Computed values

NaTaO3 perovskite ((110) film at +2% biaxial strain, space group Pna21) was studied in LDA (remark: not checked against measurements), where its total-energy difference (strained minus stress-free cell) equals 30.7 meV per formula unit and its average in-plane normal stress (positive in tension) equals 5.0 GPa.
Ruddlesden-Popper Sr4Hf3O10 ((001) film at -2% biaxial strain, space group P21/c) was studied in r2SCAN+rVV10 (remark: not checked against measurements; the Ruddlesden-Popper cell can't hold tilts that may lower it), where its total-energy difference (strained minus stress-free cell) equals 119.6 meV per formula unit and its average in-plane normal stress (positive in tension) equals -3.4 GPa.
Ruddlesden-Popper Sr4Ti3O10 ((001) film clamped to the lattice of LaNiO3, space group Cmce) was studied in LDA (remark: not checked against measurements; the Ruddlesden-Popper cell can't hold tilts that may lower it), where its total-energy difference (strained minus stress-free cell) equals 230.3 meV per formula unit, its average in-plane normal stress (positive in tension) equals -7.5 GPa and its biaxial misfit strain (+ tensile, − compressive) equals -2.35 %.
Ruddlesden-Popper Ca4Zr3O10 ((001) film at +2% biaxial strain, space group Pc) was studied in LDA (remark: not checked against measurements; the Ruddlesden-Popper cell can't hold tilts that may lower it), where its total-energy difference (strained minus stress-free cell) equals 210.6 meV per formula unit and its average in-plane normal stress (positive in tension) equals 4.8 GPa.